Relaxed structures from a DFT study of the N-terminated rock-salt TaN(111) / fcc Al(111) junction

They can include metastable forms and reference structures, such as a clean host or a free molecule. Learned potentials proposed many of the starting structures, and made any amorphous part.

One of the parted halves (52 N and 52 Ta atoms), relaxed in r2SCAN with the first 39 atoms held:
104
Lattice="11.2539 0 0 -5.627 9.7462 0 0 0 34" pbc="T T F"
Ta 1.731 0.5 6.5
Ta 9.955 1.25 6.5
Ta 6.925 1.999 6.5
Ta 3.896 2.749 6.5
Ta 0.866 3.499 6.5
Ta -2.164 4.248 6.5
Ta 6.06 4.998 6.5
Ta 3.03 5.748 6.5
Ta 0 6.497 6.5
Ta -3.03 7.247 6.5
Ta 5.194 7.997 6.5
Ta 2.164 8.747 6.5
Ta -0.866 9.496 6.5
N 6.493 0.25 7.762
N 3.463 1 7.762
N 0.433 1.749 7.762
N 8.657 2.499 7.762
N 5.627 3.249 7.762
N 2.597 3.998 7.762
N -0.433 4.748 7.762
N 7.791 5.498 7.762
N 4.761 6.248 7.762
N 1.731 6.997 7.762
N -1.299 7.747 7.762
N -4.328 8.497 7.762
N 3.896 9.246 7.762
Ta 0 0 9.024
Ta 8.224 0.75 9.024
Ta 5.194 1.499 9.024
Ta 2.164 2.249 9.024
Ta -0.866 2.999 9.024
Ta 7.358 3.749 9.024
Ta 4.328 4.498 9.024
Ta 1.299 5.248 9.024
Ta -1.731 5.998 9.024
Ta 6.493 6.747 9.024
Ta 3.463 7.497 9.024
Ta 0.433 8.247 9.024
Ta -2.597 8.996 9.024
N 0.81 3.547 10.205
N -0.895 9.495 10.2
N 1.685 0.311 10.303
N 9.832 1.369 10.289
N 4.167 2.815 10.332
N -2.208 4.062 10.296
N 6.042 4.899 10.252
N 2.927 5.801 10.268
N 0.2 6.541 10.301
N -3.155 7.414 10.28
N 5.354 8.053 10.259
N 2.125 8.569 10.265
N 6.962 2.123 10.354
Ta 6.533 0.226 11.342
Ta 7.849 5.57 11.325
Ta 4.744 6.291 11.342
Ta 3.872 9.219 11.342
Ta 3.393 1.069 11.365
Ta 0.454 1.736 11.359
Ta 2.609 3.919 11.369
Ta -0.518 4.833 11.382
Ta -1.297 7.672 11.367
Ta 8.63 2.5 12.105
Ta 5.585 3.226 12.067
Ta -4.328 8.534 12.188
Ta 1.727 6.963 12.254
N 11.106 0.131 12.602
N 8.191 0.575 12.587
N 5.151 1.325 12.555
N 2.146 2.228 12.6
N -0.761 3.029 12.579
N 7.366 3.994 12.6
N 4.225 4.623 12.583
N 1.243 5.057 12.612
N -1.748 6.024 12.628
N 6.449 6.634 12.579
N 3.625 7.539 12.622
N 0.317 8.329 12.6
N -2.446 9.037 12.578
Ta 8.214 0.834 14.621
Ta 5.255 1.666 14.576
Ta 2.213 2.193 14.558
Ta -1.028 2.985 14.635
Ta 4.383 4.389 14.632
Ta -1.77 6.006 14.598
Ta 6.512 6.873 14.644
Ta -2.735 8.963 14.637
Ta 7.383 3.638 14.656
Ta 1.32 5.346 14.672
Ta 3.362 7.476 14.677
Ta 0.517 8.148 14.658
Ta -5.549 9.7 14.651
N 6.461 0.238 15.231
N 0.416 1.8 15.249
N 4.763 6.228 15.244
N 3.539 0.956 15.285
N 2.597 3.986 15.311
N -0.441 4.739 15.298
N 7.72 5.498 15.285
N -1.297 7.762 15.318
N 3.893 9.257 15.297
N 8.65 2.46 15.715
N 5.668 3.292 15.688
N -4.351 8.497 15.738
N 1.728 6.976 15.753

One of the parted halves (52 N and 52 Ta atoms), relaxed in r2SCAN with the first 39 atoms held:
104
Lattice="11.2539 0 0 -5.627 9.7462 0 0 0 34" pbc="T T F"
Ta 1.731 0.5 6.5
Ta 9.955 1.25 6.5
Ta 6.925 1.999 6.5
Ta 3.896 2.749 6.5
Ta 0.866 3.499 6.5
Ta -2.164 4.248 6.5
Ta 6.06 4.998 6.5
Ta 3.03 5.748 6.5
Ta 0 6.497 6.5
Ta -3.03 7.247 6.5
Ta 5.194 7.997 6.5
Ta 2.164 8.747 6.5
Ta -0.866 9.496 6.5
N 6.493 0.25 7.762
N 3.463 1 7.762
N 0.433 1.749 7.762
N 8.657 2.499 7.762
N 5.627 3.249 7.762
N 2.597 3.998 7.762
N -0.433 4.748 7.762
N 7.791 5.498 7.762
N 4.761 6.248 7.762
N 1.731 6.997 7.762
N -1.299 7.747 7.762
N -4.328 8.497 7.762
N 3.896 9.246 7.762
Ta 0 0 9.024
Ta 8.224 0.75 9.024
Ta 5.194 1.499 9.024
Ta 2.164 2.249 9.024
Ta -0.866 2.999 9.024
Ta 7.358 3.749 9.024
Ta 4.328 4.498 9.024
Ta 1.299 5.248 9.024
Ta -1.731 5.998 9.024
Ta 6.493 6.747 9.024
Ta 3.463 7.497 9.024
Ta 0.433 8.247 9.024
Ta -2.597 8.996 9.024
N 0.85 3.477 10.149
N 5.222 7.994 10.147
N -0.878 9.523 10.15
N 1.732 0.497 10.321
N 10.024 1.277 10.296
N 6.86 1.828 10.276
N 3.888 2.673 10.295
N -1.981 4.278 10.274
N 5.944 5.143 10.274
N 3.161 5.767 10.3
N -0.043 6.366 10.299
N -3.092 7.289 10.298
N 2.073 8.853 10.297
Ta 8.536 2.55 11.408
Ta 5.734 3.334 11.406
Ta 2.566 3.992 11.446
Ta 7.811 5.361 11.41
Ta 1.734 7.002 11.422
Ta -1.281 7.771 11.438
Ta 3.906 9.214 11.44
Ta 6.281 0.18 11.671
Ta 3.607 0.872 11.673
Ta 0.474 1.934 11.665
Ta -0.263 4.599 11.67
Ta 4.806 6.466 11.67
Ta -4.513 8.434 11.667
N 8.142 0.734 12.743
N 4.359 4.574 12.743
N -1.679 5.929 12.741
N -0.028 0.138 12.819
N 5.243 1.719 12.819
N 2.297 2.19 12.821
N -1.078 2.929 12.82
N 7.358 3.745 12.794
N 1.422 5.345 12.83
N 6.658 6.593 12.819
N 3.317 7.555 12.833
N 0.454 8.091 12.831
N -2.709 8.905 12.816
Ta 0.829 3.492 13.942
Ta 5.217 7.963 13.945
Ta -0.849 9.53 13.946
Ta 6.869 1.947 14.224
Ta -2.099 4.223 14.23
Ta 6.043 5.065 14.229
Ta 10.017 1.277 14.26
Ta 3.892 2.671 14.258
Ta 2.997 5.687 14.312
Ta -0.035 6.547 14.312
Ta -3.091 7.285 14.255
Ta 2.227 8.744 14.316
Ta 1.732 0.5 14.367
N 6.517 0.23 15.072
N 3.452 0.981 15.123
N 0.448 1.746 15.118
N 8.617 2.488 15.058
N 5.641 3.284 15.06
N 2.647 3.98 15.066
N -0.433 4.773 15.069
N 7.817 5.466 15.058
N 4.733 6.232 15.07
N 1.73 6.993 15.134
N -1.337 7.71 15.065
N -4.337 8.51 15.118
N 3.884 9.292 15.07

One of the parted halves (80 Al atoms), relaxed in r2SCAN with the first 32 atoms held:
80
Lattice="11.2539 0 0 -5.627 9.7462 0 0 0 34" pbc="T T F"
Al 0.348 0.475 24.067
Al 3.162 0.475 24.067
Al 5.975 0.475 24.067
Al 8.789 0.475 24.067
Al -1.058 2.911 24.067
Al 1.755 2.911 24.067
Al 4.569 2.911 24.067
Al 7.382 2.911 24.067
Al -2.465 5.348 24.067
Al 0.348 5.348 24.067
Al 3.162 5.348 24.067
Al 5.975 5.348 24.067
Al -3.872 7.784 24.067
Al -1.058 7.784 24.067
Al 1.755 7.784 24.067
Al 4.569 7.784 24.067
Al 0.348 2.099 26.38
Al 3.162 2.099 26.38
Al 5.975 2.099 26.38
Al 8.789 2.099 26.38
Al -1.058 4.535 26.38
Al 1.755 4.535 26.38
Al 4.569 4.535 26.38
Al 7.382 4.535 26.38
Al -2.465 6.972 26.38
Al 0.348 6.972 26.38
Al 3.162 6.972 26.38
Al 5.975 6.972 26.38
Al -3.872 9.409 26.38
Al -1.058 9.409 26.38
Al 1.755 9.409 26.38
Al 4.569 9.409 26.38
Al 0.319 0.428 17.056
Al 3.133 0.427 17.057
Al 5.945 0.428 17.056
Al 8.758 0.428 17.055
Al -1.088 2.864 17.056
Al 1.726 2.864 17.055
Al 4.539 2.864 17.056
Al 7.352 2.865 17.056
Al -2.494 5.301 17.056
Al 0.319 5.3 17.057
Al 3.132 5.301 17.056
Al 5.945 5.301 17.057
Al -3.902 7.738 17.056
Al -1.088 7.737 17.056
Al 1.725 7.738 17.057
Al 4.539 7.738 17.056
Al 0.324 2.062 19.407
Al 3.136 2.062 19.407
Al 5.95 2.063 19.407
Al 8.763 2.062 19.407
Al -1.083 4.498 19.407
Al 1.73 4.499 19.407
Al 4.543 4.499 19.407
Al 7.358 4.499 19.407
Al -2.489 6.935 19.407
Al 0.323 6.935 19.407
Al 3.137 6.936 19.407
Al 5.951 6.935 19.406
Al -3.897 9.371 19.407
Al -1.083 9.372 19.407
Al 1.73 9.372 19.407
Al 4.544 9.372 19.407
Al 1.742 1.269 21.738
Al 4.556 1.269 21.738
Al 7.369 1.268 21.738
Al 10.183 1.268 21.738
Al 0.335 3.705 21.738
Al 3.149 3.705 21.738
Al 5.963 3.705 21.739
Al 8.776 3.704 21.739
Al -1.071 6.141 21.738
Al 1.743 6.141 21.738
Al 4.556 6.142 21.738
Al 7.369 6.141 21.738
Al -2.478 8.578 21.738
Al 0.336 8.578 21.738
Al 3.149 8.578 21.738
Al 5.963 8.578 21.738

The stack (77 Al, 52 N and 52 Ta atoms), relaxed in r2SCAN under constraints:
181
Lattice="11.2539 0 0 -5.627 9.7462 0 0 0 34" pbc="T T F"
Ta 1.731 0.5 6.5
Ta 9.955 1.25 6.5
Ta 6.925 1.999 6.5
Ta 3.896 2.749 6.5
Ta 0.866 3.499 6.5
Ta -2.164 4.248 6.5
Ta 6.06 4.998 6.5
Ta 3.03 5.748 6.5
Ta 0 6.497 6.5
Ta -3.03 7.247 6.5
Ta 5.194 7.997 6.5
Ta 2.164 8.747 6.5
Ta -0.866 9.496 6.5
N 6.493 0.25 7.762
N 3.463 1 7.762
N 0.433 1.749 7.762
N 8.657 2.499 7.762
N 5.627 3.249 7.762
N 2.597 3.998 7.762
N -0.433 4.748 7.762
N 7.791 5.498 7.762
N 4.761 6.248 7.762
N 1.731 6.997 7.762
N -1.299 7.747 7.762
N -4.328 8.497 7.762
N 3.896 9.246 7.762
Ta 0 0 9.024
Ta 8.224 0.75 9.024
Ta 5.194 1.499 9.024
Ta 2.164 2.249 9.024
Ta -0.866 2.999 9.024
Ta 7.358 3.749 9.024
Ta 4.328 4.498 9.024
Ta 1.299 5.248 9.024
Ta -1.731 5.998 9.024
Ta 6.493 6.747 9.024
Ta 3.463 7.497 9.024
Ta 0.433 8.247 9.024
Ta -2.597 8.996 9.024
N 1.731 0.5 10.286
N 9.955 1.25 10.286
N 6.925 1.999 10.286
N 3.896 2.749 10.286
N 0.866 3.499 10.286
N -2.164 4.248 10.286
N 6.06 4.998 10.286
N 3.03 5.748 10.286
N 0 6.497 10.286
N -3.03 7.247 10.286
N 5.194 7.997 10.286
N 2.164 8.747 10.286
N -0.866 9.496 10.286
Ta 6.493 0.25 11.548
Ta 3.463 1 11.548
Ta 0.433 1.749 11.548
Ta 8.657 2.499 11.548
Ta 5.627 3.249 11.548
Ta 2.597 3.998 11.548
Ta -0.433 4.748 11.548
Ta 7.791 5.498 11.548
Ta 4.761 6.248 11.548
Ta 1.731 6.997 11.548
Ta -1.299 7.747 11.548
Ta -4.328 8.497 11.548
Ta 3.896 9.246 11.548
N 0 0 12.81
N 8.224 0.75 12.81
N 5.194 1.499 12.81
N 2.164 2.249 12.81
N -0.866 2.999 12.81
N 7.358 3.749 12.81
N 4.328 4.498 12.81
N 1.299 5.248 12.81
N -1.731 5.998 12.81
N 6.493 6.747 12.81
N 3.463 7.497 12.81
N 0.433 8.247 12.81
N -2.597 8.996 12.81
Ta 1.745 0.506 14.031
Ta 9.971 1.269 14.046
Ta 6.927 1.999 14.027
Ta 3.89 2.738 14.046
Ta 0.871 3.494 14.031
Ta -2.169 4.259 14.046
Ta 6.037 5 14.046
Ta 3.033 5.752 14.031
Ta -0.004 6.496 14.031
Ta -3.028 7.232 14.03
Ta 5.183 8.004 14.03
Ta 2.179 8.748 14.046
Ta -0.855 9.475 14.045
N -4.328 8.496 15.118
N 6.503 0.241 15.165
N 3.487 0.984 15.175
N 0.462 1.757 15.176
N 8.66 2.511 15.166
N 5.615 3.243 15.166
N 2.607 4.005 15.163
N -0.431 4.737 15.162
N 7.768 5.483 15.176
N 4.741 6.267 15.176
N 1.722 7.002 15.161
N -1.303 7.718 15.175
N 3.898 9.274 15.175
Al 6.632 0.278 17.034
Al 3.622 0.681 17.035
Al 0.814 1.717 17.033
Al 8.555 2.611 17.033
Al 5.569 3.107 17.034
Al 2.66 4.179 17.031
Al -0.306 4.621 17.029
Al 7.442 5.51 17.035
Al 4.593 6.591 17.033
Al 1.562 6.976 17.03
Al -1.504 7.439 17.034
Al -4.32 8.477 16.985
Al 4.084 9.546 17.035
Al 1.211 3.608 19.231
Al 2.768 6.015 19.235
Al -0.098 6.158 19.23
Al 8.305 1.121 19.258
Al 5.455 1.26 19.251
Al -1.53 3.644 19.251
Al 4.113 3.633 19.257
Al 6.999 3.663 19.255
Al 1.301 8.512 19.262
Al -0.226 1.13 19.372
Al 2.578 1.25 19.378
Al 5.637 6.023 19.377
Al -2.828 6.163 19.383
Al 4.131 8.383 19.39
Al -1.534 8.643 19.371
Al -4.335 8.519 19.584
Al 6.917 0.393 21.618
Al -0.13 2.841 21.612
Al 2.69 2.85 21.62
Al 5.521 2.83 21.618
Al 8.331 2.822 21.616
Al 4.111 5.244 21.616
Al -1.491 5.269 21.617
Al 1.297 5.267 21.583
Al -0.087 7.716 21.615
Al 2.694 7.68 21.625
Al 1.274 0.426 21.698
Al 4.113 0.428 21.656
Al 9.71 0.379 21.656
Al 6.952 5.245 21.656
Al -2.883 7.709 21.699
Al 5.506 7.666 21.703
Al 1.303 2.017 23.92
Al 4.116 2.017 23.92
Al 6.93 2.017 23.92
Al 9.743 2.017 23.92
Al -0.104 4.453 23.92
Al 2.709 4.453 23.92
Al 5.523 4.453 23.92
Al 8.336 4.453 23.92
Al -1.511 6.89 23.92
Al 1.303 6.89 23.92
Al 4.116 6.89 23.92
Al 6.93 6.89 23.92
Al -2.918 9.326 23.92
Al -0.104 9.326 23.92
Al 2.709 9.326 23.92
Al 5.523 9.326 23.92
Al -0.104 1.205 26.233
Al 2.709 1.205 26.233
Al 5.523 1.205 26.233
Al 8.336 1.205 26.233
Al -1.511 3.641 26.233
Al 1.303 3.641 26.233
Al 4.116 3.641 26.233
Al 6.93 3.641 26.233
Al -2.918 6.078 26.233
Al -0.104 6.078 26.233
Al 2.709 6.078 26.233
Al 5.523 6.078 26.233
Al -4.324 8.514 26.233
Al -1.511 8.514 26.233
Al 1.303 8.514 26.233
Al 4.116 8.514 26.233

The stack (77 Al, 52 N and 52 Ta atoms), relaxed in r2SCAN under constraints:
181
Lattice="11.2539 0 0 -5.627 9.7462 0 0 0 34" pbc="T T F"
Ta 1.731 0.5 6.5
Ta 9.955 1.25 6.5
Ta 6.925 1.999 6.5
Ta 3.896 2.749 6.5
Ta 0.866 3.499 6.5
Ta -2.164 4.248 6.5
Ta 6.06 4.998 6.5
Ta 3.03 5.748 6.5
Ta 0 6.497 6.5
Ta -3.03 7.247 6.5
Ta 5.194 7.997 6.5
Ta 2.164 8.747 6.5
Ta -0.866 9.496 6.5
N 6.493 0.25 7.762
N 3.463 1 7.762
N 0.433 1.749 7.762
N 8.657 2.499 7.762
N 5.627 3.249 7.762
N 2.597 3.998 7.762
N -0.433 4.748 7.762
N 7.791 5.498 7.762
N 4.761 6.248 7.762
N 1.731 6.997 7.762
N -1.299 7.747 7.762
N -4.328 8.497 7.762
N 3.896 9.246 7.762
Ta 0 0 9.024
Ta 8.224 0.75 9.024
Ta 5.194 1.499 9.024
Ta 2.164 2.249 9.024
Ta -0.866 2.999 9.024
Ta 7.358 3.749 9.024
Ta 4.328 4.498 9.024
Ta 1.299 5.248 9.024
Ta -1.731 5.998 9.024
Ta 6.493 6.747 9.024
Ta 3.463 7.497 9.024
Ta 0.433 8.247 9.024
Ta -2.597 8.996 9.024
N 1.731 0.5 10.286
N 9.955 1.25 10.286
N 6.925 1.999 10.286
N 3.896 2.749 10.286
N 0.866 3.499 10.286
N -2.164 4.248 10.286
N 6.06 4.998 10.286
N 3.03 5.748 10.286
N 0 6.497 10.286
N -3.03 7.247 10.286
N 5.194 7.997 10.286
N 2.164 8.747 10.286
N -0.866 9.496 10.286
Ta 6.493 0.25 11.548
Ta 3.463 1 11.548
Ta 0.433 1.749 11.548
Ta 8.657 2.499 11.548
Ta 5.627 3.249 11.548
Ta 2.597 3.998 11.548
Ta -0.433 4.748 11.548
Ta 7.791 5.498 11.548
Ta 4.761 6.248 11.548
Ta 1.731 6.997 11.548
Ta -1.299 7.747 11.548
Ta -4.328 8.497 11.548
Ta 3.896 9.246 11.548
N 0 0 12.81
N 8.224 0.75 12.81
N 5.194 1.499 12.81
N 2.164 2.249 12.81
N -0.866 2.999 12.81
N 7.358 3.749 12.81
N 4.328 4.498 12.81
N 1.299 5.248 12.81
N -1.731 5.998 12.81
N 6.493 6.747 12.81
N 3.463 7.497 12.81
N 0.433 8.247 12.81
N -2.597 8.996 12.81
Ta 1.745 0.506 14.03
Ta 9.971 1.268 14.047
Ta 6.927 1.999 14.027
Ta 3.89 2.738 14.046
Ta 0.871 3.495 14.031
Ta -2.169 4.26 14.047
Ta 6.038 5 14.046
Ta 3.034 5.752 14.032
Ta -0.004 6.496 14.031
Ta -3.028 7.232 14.031
Ta 5.183 8.004 14.03
Ta 2.179 8.747 14.046
Ta -0.855 9.475 14.045
N -4.328 8.496 15.118
N 6.503 0.24 15.165
N 3.487 0.984 15.175
N 0.461 1.757 15.176
N 8.66 2.511 15.166
N 5.615 3.243 15.166
N 2.607 4.004 15.163
N -0.431 4.736 15.162
N 7.767 5.483 15.177
N 4.741 6.267 15.177
N 1.723 7.001 15.161
N -1.303 7.718 15.175
N 3.898 9.274 15.175
Al 6.632 0.273 17.034
Al 3.626 0.685 17.035
Al 0.812 1.721 17.032
Al 8.554 2.608 17.033
Al 5.572 3.102 17.034
Al 2.663 4.172 17.031
Al -0.303 4.617 17.029
Al 7.438 5.518 17.036
Al 4.598 6.592 17.034
Al 1.564 6.97 17.03
Al -1.504 7.438 17.034
Al -4.324 8.493 16.985
Al 4.079 9.542 17.035
Al 1.218 3.598 19.233
Al 2.775 6.006 19.233
Al -0.09 6.149 19.231
Al 8.314 1.112 19.258
Al 5.463 1.25 19.255
Al -1.521 3.631 19.251
Al 4.118 3.621 19.257
Al 7.006 3.653 19.253
Al 1.309 8.504 19.262
Al -0.215 1.116 19.374
Al 2.585 1.238 19.383
Al 5.644 6.011 19.375
Al -2.818 6.149 19.384
Al 4.14 8.373 19.389
Al -1.525 8.633 19.374
Al -4.325 8.503 19.585
Al 6.925 0.381 21.618
Al -0.122 2.829 21.613
Al 2.698 2.839 21.621
Al 5.529 2.819 21.618
Al 8.34 2.811 21.617
Al 4.119 5.233 21.616
Al -1.483 5.257 21.618
Al 1.306 5.257 21.583
Al -0.079 7.705 21.615
Al 2.703 7.669 21.624
Al 1.282 0.413 21.699
Al 4.122 0.416 21.657
Al 9.718 0.368 21.656
Al 6.96 5.233 21.656
Al -2.874 7.696 21.699
Al 5.514 7.654 21.703
Al 1.311 2.005 23.921
Al 4.124 2.005 23.921
Al 6.938 2.005 23.921
Al 9.751 2.005 23.921
Al -0.096 4.442 23.921
Al 2.718 4.442 23.921
Al 5.531 4.442 23.921
Al 8.345 4.442 23.921
Al -1.503 6.878 23.921
Al 1.311 6.878 23.921
Al 4.124 6.878 23.921
Al 6.938 6.878 23.921
Al -2.909 9.315 23.921
Al -0.096 9.315 23.921
Al 2.718 9.315 23.921
Al 5.531 9.315 23.921
Al -0.096 1.193 26.234
Al 2.718 1.193 26.234
Al 5.531 1.193 26.234
Al 8.345 1.193 26.234
Al -1.503 3.63 26.234
Al 1.311 3.63 26.234
Al 4.124 3.63 26.234
Al 6.938 3.63 26.234
Al -2.909 6.066 26.234
Al -0.096 6.066 26.234
Al 2.718 6.066 26.234
Al 5.531 6.066 26.234
Al -4.316 8.503 26.234
Al -1.503 8.503 26.234
Al 1.311 8.503 26.234
Al 4.124 8.503 26.234

The stack (77 Al, 52 N and 52 Ta atoms), relaxed in r2SCAN under constraints:
181
Lattice="11.2539 0 0 -5.627 9.7462 0 0 0 34" pbc="T T F"
Ta 1.731 0.5 6.5
Ta 9.955 1.25 6.5
Ta 6.925 1.999 6.5
Ta 3.896 2.749 6.5
Ta 0.866 3.499 6.5
Ta -2.164 4.248 6.5
Ta 6.06 4.998 6.5
Ta 3.03 5.748 6.5
Ta 0 6.497 6.5
Ta -3.03 7.247 6.5
Ta 5.194 7.997 6.5
Ta 2.164 8.747 6.5
Ta -0.866 9.496 6.5
N 6.493 0.25 7.762
N 3.463 1 7.762
N 0.433 1.749 7.762
N 8.657 2.499 7.762
N 5.627 3.249 7.762
N 2.597 3.998 7.762
N -0.433 4.748 7.762
N 7.791 5.498 7.762
N 4.761 6.248 7.762
N 1.731 6.997 7.762
N -1.299 7.747 7.762
N -4.328 8.497 7.762
N 3.896 9.246 7.762
Ta 0 0 9.024
Ta 8.224 0.75 9.024
Ta 5.194 1.499 9.024
Ta 2.164 2.249 9.024
Ta -0.866 2.999 9.024
Ta 7.358 3.749 9.024
Ta 4.328 4.498 9.024
Ta 1.299 5.248 9.024
Ta -1.731 5.998 9.024
Ta 6.493 6.747 9.024
Ta 3.463 7.497 9.024
Ta 0.433 8.247 9.024
Ta -2.597 8.996 9.024
N 1.731 0.5 10.286
N 9.955 1.25 10.286
N 6.925 1.999 10.286
N 3.896 2.749 10.286
N 0.866 3.499 10.286
N -2.164 4.248 10.286
N 6.06 4.998 10.286
N 3.03 5.748 10.286
N 0 6.497 10.286
N -3.03 7.247 10.286
N 5.194 7.997 10.286
N 2.164 8.747 10.286
N -0.866 9.496 10.286
Ta 6.493 0.25 11.548
Ta 3.463 1 11.548
Ta 0.433 1.749 11.548
Ta 8.657 2.499 11.548
Ta 5.627 3.249 11.548
Ta 2.597 3.998 11.548
Ta -0.433 4.748 11.548
Ta 7.791 5.498 11.548
Ta 4.761 6.248 11.548
Ta 1.731 6.997 11.548
Ta -1.299 7.747 11.548
Ta -4.328 8.497 11.548
Ta 3.896 9.246 11.548
N 0 0 12.81
N 8.224 0.75 12.81
N 5.194 1.499 12.81
N 2.164 2.249 12.81
N -0.866 2.999 12.81
N 7.358 3.749 12.81
N 4.328 4.498 12.81
N 1.299 5.248 12.81
N -1.731 5.998 12.81
N 6.493 6.747 12.81
N 3.463 7.497 12.81
N 0.433 8.247 12.81
N -2.597 8.996 12.81
Ta 1.741 0.5 14.033
Ta 9.969 1.263 14.04
Ta 6.924 2.001 14.028
Ta 3.886 2.745 14.044
Ta 0.869 3.495 14.032
Ta -2.163 4.245 14.027
Ta 3.031 5.753 14.032
Ta 0.001 6.495 14.026
Ta -3.032 7.232 14.032
Ta 5.195 7.999 14.039
Ta 2.178 8.751 14.046
Ta -0.858 9.481 14.04
Ta 6.034 5.011 14.061
N -4.32 8.488 15.145
N 6.498 0.245 15.165
N 3.482 0.989 15.171
N 0.456 1.755 15.172
N 8.659 2.5 15.157
N 5.611 3.248 15.171
N 2.594 4.005 15.166
N -0.432 4.737 15.152
N 7.777 5.477 15.162
N 4.743 6.266 15.193
N 1.719 7.01 15.161
N -1.297 7.727 15.161
N 3.902 9.27 15.172
Al 6.566 0.305 17.037
Al 3.575 0.773 17.039
Al 0.737 1.722 17.035
Al 8.579 2.523 17.03
Al 5.515 3.131 17.037
Al 2.562 4.219 17.029
Al -0.437 4.685 17.027
Al 7.757 5.284 17.031
Al 4.478 6.595 17.036
Al 1.534 7.037 17.034
Al -1.41 7.483 17.028
Al -4.154 8.421 17.008
Al 4.109 9.52 17.031
Al 5.26 1.278 19.248
Al 1.009 3.649 19.19
Al -0.471 1.211 19.326
Al 8.069 1.17 19.286
Al 2.365 1.279 19.344
Al -1.749 3.743 19.267
Al 3.935 3.653 19.251
Al 6.789 3.72 19.292
Al 2.535 6.032 19.293
Al -0.313 6.189 19.274
Al 1.04 8.545 19.277
Al 5.391 6.068 19.409
Al -3.103 6.256 19.416
Al 3.844 8.433 19.396
Al -1.803 8.679 19.352
Al -4.642 8.585 19.545
Al 6.679 0.439 21.629
Al 3.874 0.472 21.65
Al -0.358 2.891 21.6
Al 2.459 2.891 21.604
Al 5.288 2.873 21.621
Al 8.1 2.873 21.625
Al -1.728 5.328 21.632
Al 1.065 5.305 21.6
Al 3.881 5.286 21.632
Al 2.449 7.731 21.642
Al -0.337 7.767 21.628
Al 9.48 0.433 21.651
Al 1.033 0.478 21.681
Al 6.716 5.3 21.666
Al 5.258 7.722 21.701
Al -3.144 7.778 21.697
Al 1.064 2.066 23.922
Al 3.878 2.066 23.922
Al 6.691 2.066 23.922
Al 9.505 2.066 23.922
Al -0.342 4.503 23.922
Al 2.471 4.503 23.922
Al 5.285 4.503 23.922
Al 8.098 4.503 23.922
Al -1.749 6.939 23.922
Al 1.064 6.939 23.922
Al 3.878 6.939 23.922
Al 6.691 6.939 23.922
Al -3.156 9.376 23.922
Al -0.342 9.376 23.922
Al 2.471 9.376 23.922
Al 5.285 9.376 23.922
Al -0.342 1.254 26.235
Al 2.471 1.254 26.235
Al 5.285 1.254 26.235
Al 8.098 1.254 26.235
Al -1.749 3.691 26.235
Al 1.064 3.691 26.235
Al 3.878 3.691 26.235
Al 6.691 3.691 26.235
Al -3.156 6.127 26.235
Al -0.342 6.127 26.235
Al 2.471 6.127 26.235
Al 5.285 6.127 26.235
Al -4.563 8.564 26.235
Al -1.749 8.564 26.235
Al 1.064 8.564 26.235
Al 3.878 8.564 26.235
